formula	space group	theory	atomic volume [Å^3/atom]
orthorhombic Co3NiV2Si6	#42	AM05	12.8